Calculated properties

Compound; Space group; System; Theory; Remark; Result
m-WO3(001) (clean); -; reaction AlMe3 → AlMe2* + Me* (dissociative adsorption), lateral cell area of 1.08 nm²; transition-state theory on r2SCAN+rVV10; "this method missed its lab check on barriers; charge probably enters the slab's conduction band, so it's sensitive to the k-mesh and method"; "log10 of the rate constant in s⁻¹ from the adsorbed state at 100 °C 2.5; log10 of the rate constant in s⁻¹ from the adsorbed state at 200 °C 4.3; log10 of the rate constant in s⁻¹ from the adsorbed state at 300 °C 5.5; log10 of the rate constant in s⁻¹ from the adsorbed state at 400 °C 6.3"
reaction Al(CH3CH(CH2)CH3)(iPr-amd)* → Al(CH3CH(CH2)CH3)* + iPr-amd* on Al-terminated NiAl(100); -; iPr-amd: N,N'-diisopropylacetamidinate; harmonic transition-state theory on optB88-vdW//rev-vdW-DF2; "the same calculation in rev-vdW-DF2 missed its lab check on barriers; DFT didn't follow the whole path"; "log₁₀ of the forward rate constant k_f (s⁻¹) at 200 °C 3.0; log₁₀ of the forward rate constant k_f (s⁻¹) at 300 °C 4.8; log₁₀ of the forward rate constant k_f (s⁻¹) at 400 °C 6.1; 300 °C reverse rate constant per site at unit coverages, log10(k/s⁻¹) -0.3"
chlorine-passivated Ge(100)-2×1 surface with a single Cl on every dimer atom; -; "surface Ge atom (bonded to Cl and 2 Ge, and to O of the adsorbate; 1.7 Å below the adsorbate-free surface's top heavy atom) beside reacted RuO4 (inserted into a surface bond), at a coverage of 0.78/nm²"; PBEsol ΔSCF on r2SCAN+rVV10 geometries; "its lab check passed, but had no case like this; a 3p hole stands in for the 3d one; other products may be lower"; "Ge 3d5/2 core-level binding energy (CLBE, from the surface's pre-adsorption vacuum level, aligned to one measured peak) 36.24 eV; Ge 3d5/2 relative binding energy (substrate line set to zero) 1.04 eV"
clean W(110) surface; -; "surface W atom (bonded to 10 W, and to Si of the adsorbate; level with the adsorbate-free surface's top heavy atom; W-W 2.70 to 3.19 Å, W-adsorbate Si 2.75 Å) beside reacted SiI4 (split into Si (on W) and 4 × I (on W)), at a coverage of 0.88/nm²"; PBEsol ΔSCF on r2SCAN+rVV10 geometries; "its lab check passed, but had no case like this; other products may be lower"; "W 4f7/2 binding energy (referenced to the Fermi level, calibrated to one measured line) 31.26 eV; W 4f7/2 relative binding energy (substrate line set to zero) -0.13 eV"
gaseous InMe2(nBu); -; name: butyldimethylindium; G0W0@ωB97X-D3(BJ)//ωB97X-D3(BJ); not checked against measurements; "binding energy of the occupied level numbered 2 from the HOMO, degenerate sets counted once 9.2 eV; binding energy of the occupied level numbered 3 from the HOMO, degenerate sets counted once 11.7 eV; binding energy of the occupied level numbered 4 from the HOMO, degenerate sets counted once 12.2 eV; binding energy of the occupied level numbered 5 from the HOMO, degenerate sets counted once 12.7 eV; binding energy of the occupied level numbered 6 from the HOMO, degenerate sets counted once 13.5 eV; binding energy of the occupied level numbered 7 from the HOMO, degenerate sets counted once 14.0 eV"
the gas-phase abstraction Cu(dmap)2 + CH3 → Cu(CH3N(CH3)CHCH(CH3)O)(dmap) + CH4; -; dmap: 1-dimethylamino-2-propoxide; transition-state theory with Eckart tunneling on ωB97M-V//ωB97X-D3(BJ); not checked against measurements; "log10 of the high-pressure-limit rate constant (cm³ molecule⁻¹ s⁻¹) at 100 °C -35.2; log10 of the high-pressure-limit rate constant (cm³ molecule⁻¹ s⁻¹) at 200 °C -30.6; log10 of the high-pressure-limit rate constant (cm³ molecule⁻¹ s⁻¹) at 300 °C -27.6; log10 of the high-pressure-limit rate constant (cm³ molecule⁻¹ s⁻¹) at 400 °C -25.5"
4H-SiC; P63mc, No. 186; As incorporated on the Si sublattice neighboring Mg incorporated on the Si sublattice (As_Si–Mg_Si), 4H polytype, charge +1, spin 1, on the hexagonal site of Si and the quasi-cubic site of Si, about Cs symmetry, nucleus: Si with 4 C at 1.85 to 1.89 Å, 3.77 Å from the atom with the most spin, mean of 2 alike; HSE; the isotropic part lacks core polarization; "A_iso(²⁹Si) 13.8 MHz; anisotropic ²⁹Si hyperfine constant b (A∥ = a + 2b) -1.08 MHz"
rutile (TiO2); -; vacant Ti site (Va_Ti), total magnetic moment 1 μB for q = -1 and 0 μB for q = -2, metastable configuration at q = -2; DD-r2SCAN; "one charge is never the lowest (negative U); depends on the cell's size; such values missed their lab check"; "vertical transition energy for radiative electron capture, initial charge state -1 0.26 eV; Franck-Condon photoionization energy for electron release from charge -2 3.29 eV"
diamond cubic Si; Fd-3m; S on Si's site next to Zn on Si's site, charge +1, spin 1/2, about Cs symmetry, nucleus: Si with 4 Si at 2.35 to 2.36 Å, 3.81 Å from the atom with the most spin, mean of 2 alike, the higher in isotropic coupling's size of 2 such; PBEsol on HSE06 geometries; "probably depends on the cell's size; the isotropic part lacks core polarization"; "A_iso(²⁹Si) -4.43 MHz; anisotropic ²⁹Si hyperfine constant b (A∥ = a + 2b) -2.43 MHz"
O vacancy near the interface of HfO2/SiO2 on Si(001) (model 2); -; 0.5 Å into the amorphous SiO2 from interface 1, the upper (001) face of Si against SiO2, total charge 0, reaction: Si-Si + H2O → Si-OH + H-Si; r²SCAN; "one path at one site in one model; the bonds that change differ from those named; not checked against measurements"; "energy of the reaction-path starting point relative to the neutral site and H2O at infinite separation -0.40 eV; E_TS − E(site⁰) − E(H2O, gas) 2.05 eV; energy of the final state with respect to the neutral site plus free H2O -0.34 eV"
breakdown of Rh(CH2CHCH2)3 already adsorbed on rhodium (100) into Rh(CH2CHCH2)2* and CH2CHCH2*; -; -; harmonic transition-state theory on RPBE//rev-vdW-DF2; "the path may not begin at the reactant's pose; it probably has a faster way to split; the saddle is mainly another motion than the bond's breaking"; "300 °C reverse rate constant per site at unit coverages, log10(k/s⁻¹) 4.4; common logarithm of the reaction probability per molecule striking the surface from the gas at 300 °C 0.0"
reaction AlH(CH3)2* → AlH(CH3)* + CH3* on Al-terminated γ-TiAl(110) precovered with 7.3 I per nm²; -; lateral cell area: 1.37 nm²; r2SCAN+rVV10//rev-vdW-DF2; "the same calculation in rev-vdW-DF2 missed its lab check on clean surfaces' barriers; the surface itself rearranges; an adsorbed state may be short-lived; the layer rearranges into a lower form than its reference; the layer has a lower arrangement that the search missed; the barrier may be too high, as the path starts above the reactants' lowest state; counts from the reactant's rearranged layer; the top may be too high, as its layer is in a higher form than the reactant's; the search may have missed a lower arrangement of the layer; may include a further rebuilding of the surface; no saddle was found on the path; the slab's lower magnetic state isn't used"; highest energy on the proposed pathway, referenced to products adsorbed on separate slabs 0.91 eV
interstitial oxygen near the interface between amorphous La2O3 and the underlying amorphous SiO2; -; 2.0 Å into the amorphous SiO2 from interface 1, bonded to 1 La + 1 O + 1 Si at charge 0, bonded to 2 Si at charge -2, Fermi level at the VBM of amorphous La2O3, against O2 molecules; r²SCAN; "one site in one model; the defect moves or rebonds away from this site; its depth differs with its charge; not checked against measurements"; ΔE_f, charge state -1 2.16 eV
Ta2C; P-3m1; F trapped at a vacancy of C, F next to 6 Ta, including the vacancy's formation, F taken from HF with release of H2, removed C referred to the pure element; r²SCAN; not checked against measurements; "energy of solution ΔE_sol (ZPE not included) 4.41 eV; zero-point-corrected energy of solution ΔE_sol 4.34 eV"
Si3Ge (P-4m2) doped with gallium to 1.9×10²⁰ cm⁻³ (0.521% of the silicon sites); -; chemically ordered alloy, neutral supercell dopants, site coordinated by 2 Si + 2 Ge, host r2SCAN lattice constants, mm2 site symmetry, SOC neglected; r²SCAN; "not checked against measurements; another form is close in energy, and other methods may prefer it"; ε_v − ε_F for the undoped host with a jellium background at matched hole concentration 0.124 eV
amorphous multicomponent oxide with In, Ga and Zn cations in a mole ratio of 2:3:1; -; Zn atom (bonded to 5 O at 1.92 to 2.17 Å), no defects, quench #5; r2SCAN with semicore states; "such values missed their lab check; a learned potential made the glass"; zinc-67 quadrupolar coupling C_Q -11.2 MHz
cleavage of AlHCl2* into AlCl2* and H* on the Al/Cu-terminated (101) surface of θ-phase CuAl2; -; -; harmonic transition-state theory on r2SCAN+rVV10//rev-vdW-DF2; the same calculation in rev-vdW-DF2 missed its lab check on barriers; "log₁₀ of the forward rate constant k_f (s⁻¹) at 200 °C 13.0; log₁₀ of the forward rate constant k_f (s⁻¹) at 300 °C 13.1; log₁₀ of the forward rate constant k_f (s⁻¹) at 400 °C 13.1; 300 °C reverse rate constant per site at unit coverages, log10(k/s⁻¹) 9.9; common logarithm of the reaction probability per molecule striking the surface from the gas at 300 °C 0.0"
bare Cu(111); -; "Mo atom (in F5Mo; bonded to 5 F, and to Cu of the surface) of the adsorbed product of the step MoF6 → MoF5* + F*, coverage 1.14 per nm²"; r2SCAN ΔSCF on r2SCAN+rVV10 geometries; "not checked against measurements; may be in another magnetic state; the product may have lower forms; less sure for a transition metal in a compound"; "XPS chemical shift of Mo 3d5/2 vs. Mo bonded to 6 F in MoF6(g) (adsorbate-free surface work function added) -9.95 eV; molybdenum 3d5/2 chemical shift (initial-state part, relative to molybdenum bonded to 6 F in MoF6 vapour, after adding the work function of the surface without adsorbates) -3.97 eV; final-state (FS) term of the Mo 3d5/2 CLS (ref. Mo bound to 6 F in MoF6 gas, adsorbate-free surface WF added) -5.98 eV"
O dangling bond (backed by three Hf) with F in place of the O near the interface of amorphous HfO2 on monolayer MoS2; -; 1.5 angstroms inside the HfO2 (amorphous) from interface 2; HISS; "one site in one model; not checked against measurements"; passivation reaction energy (negative if exothermic) exchanging atoms with F2 molecules and O2 molecules (Fermi level at mid-gap of monolayer MoS2) -3.16 eV
intact Si-O bond near the Si4O5N2/Si interface on the (001) face; -; 1.4 Å into the amorphous Si4O5N2 from interface 1, total charge 0, reaction: among the atoms of Si-O + HF, a step that breaks F-H and forms Si-F and O-H; r²SCAN; "one path at one site in one model; a more direct path may be much lower; not checked against measurements"; "barrier for the forward reaction 1.73 eV; energy of the transition state relative to the final state 1.23 eV"
monoclinic HfO2; -; Sn incorporated on the Hf sublattice neighboring Sn incorporated on the Hf sublattice (Sn_Hf–Sn_Hf), charge +1, spin 1/2, about C1 symmetry, nucleus: O with 3 Hf at 2.04 to 2.19 Å, 2.65 Å from the atom with the most spin; DD-PBE0 on HSE06 geometries; -; "isotropic ¹⁷O hyperfine constant A_iso -14.0 MHz; anisotropic ¹⁷O hyperfine coupling constant b (A∥ = a + 2b) -15.4 MHz; ¹⁷O quadrupolar coupling constant C_Q -1.99 MHz; spin-up minus spin-down electron count in the atom's Voronoi cell 0.090 electrons"
free-standing (001) slab of tetragonal (P42/nmc) ZrO2 with 6 cation layers; -; Miller indices referred to a 3.6 × 3.6 × 5.2 Å cell, 2 HCl adsorbed per 26 Å² surface cell on each side; LDA on r2SCAN+rVV10 geometries; "not checked against measurements; the bare film is only metastable"; E_ads per HCl on the clean slab (negative if exothermic) -1.736 eV
substitutionally Se-doped InAlP2 (P-4m2, 3.12% of P sites, 6.8×10²⁰ cm⁻³); -; ordered-alloy model without spin-orbit coupling, periodic arrangement of neutral dopant atoms, undoped bulk r2SCAN cell dimensions; HSE06 on r2SCAN geometries; not checked against measurements; "separation above the conduction band edge of the valley at 0.21 of the way from Γ to Z, undoped host 0.135 eV; doping-induced change in the energy of the electron valley at 0.21 along the Γ→Z line above the conduction band edge 0.001 eV; energy of the conduction valley at R relative to the band edge in the undoped host 0.323 eV; change on doping in the energy of the conduction valley at R relative to the band edge -0.005 eV"
amorphous SrTiO3; -; reaction Sr-O + HCl → Sr-Cl + H-O of one molecule with one Sr-O bond, at one 2.5 Å bond picked as typical, with the attacked Sr bonded to 8 O, and the leaving O to 1 Ti and 3 Sr at angles of 94°, 106° and 114° to the bond; r2SCAN on r2SCAN+rVV10 geometries; "the same calculation in r2SCAN+rVV10 missed its lab check on reaction energies; a learned potential made the glass; other bonds change too; the search is unsure in glasses with a metal; the molecule falls apart with no barrier; the attacked bond doesn't fully break"; ΔE_rxn (vs. free molecule + empty glass, negative = favourable) -0.11 eV